We ran rSCAN on Be2NiZnAl2 (Pm) (at 12 GPa) and found that its calculated band gap Eg is 0.00 eV.

We ran DFT (LDA) on IrRhCu6 (P-6m2) and found that its D(E) averaged from about 0.2 eV below to about 0.2 eV above EF is 0.903 states/eV per atom.